When La2RhSi3 (P6/mmm, no. 191) is calculated with r2SCAN, the E_p,mid/E_p,max of the three principal plasma energies is 0.94, the planar-surface α_s is 50 %, the luminous transmittance in daylight (10 nm film) is 27 %, the plasmonic quality factor −ε_1/ε_2 at 633 nm is 0.00, the power reflection coefficient at 633 nm is 48 % and the polarization contrast in reflectance at 633 nm is 15 points.